Computed values

According to r²SCAN, a Zn atom (bonded to 4 O; to 5 O without the defect; 3.42 Å from the defect) at an O vacancy holding two H (charge 0; as one H on metal and a hydroxyl; the missing O was bonded to 3 In; nearest metals In at 2.0 Å, In at 2.2 Å, In at 2.3 Å, Zn at 3.0 Å and In at 3.2 Å) in amorphous-phase InGaZnO4 (remark: not checked against measurements; a learned potential made the glass; includes a lasting rearrangement of the glass; with the core hole its sign may differ) has an initial-state Zn 1s core-level shift (CLS) from the mean Zn binding energy in the defect-free film of 0.07 eV and a ΔE_B(Zn 1s, initial state) with respect to the same site in the defect-free cell of 0.35 eV.